Calculated properties

- Sb2Te2S [R-3m]: HSE06 theoretical minimum direct band gap 0.46 eV
- Sr2CoPd6 [Fm-3m], (311) surface: r2SCAN WF 3.72 eV
- tetragonal Ti3Mn4Ru2Ge3 [I4/mmm, no. 139]: r2SCAN density ρ 7.82 g/cm³, energy above the lowest-energy combination of other phases 152 meV per atom, atomization energy per atom 4.66 eV/atom, N(EF) 0.45 per eV per atom
- monoclinic Fe8Ti3O18 [C2/m, no. 12]: r2SCAN+U spin-spiral wavelength λ 8 Å, departure from collinearity between the closest mutually rotated neighbouring moments in the spiral 47 °, twist rate of the spin spiral 436 ° per nm
- monoclinic Cu4CrTiO6 [Cm, no. 8]: r2SCAN+U (remark: the magnetic order is undecided) total magnetic moment per atom 0.17 μB per atom
- BaCoInO4 [P212121]: r2SCAN+U formation energy -1.93 eV/atom
- cubic Mo2PN4 [Fd-3m, no. 227]: r2SCAN+rVV10 density ρ 6.77 g/cm³, atomization energy per atom 5.57 eV/atom, N(EF) 0.362 per eV per atom
- monoclinic Mg2Sc2O5 [C2/m, no. 12]: r2SCAN theoretical band gap 4.61 eV